formula; symmetry; system; method; theoretical smallest direct gap [eV]
GeSiO₄; Cmmm; +3% biaxial strain in the (001) plane, other dimensions held; GW (G₀W₀@PBEsol); 4.776
Mg2SnGeO6; R3; -; PBEsol; 2.425
4H-Ge; P63/mmc; -; PBE0; 1.210
WSeTe; P6₃mc; +1% uniaxial strain along [11-20]; HSE06@PBE; 1.875